Task: estimate the PBE result for rhombohedral TiSi4C5 (space group R3m, rhombohedral) (-2.4% biaxial strain in the (11-20) plane).
Answer: strain energy per atom 19.17 meV per atom and mean in-plane stress (negative in compression) -11.74 GPa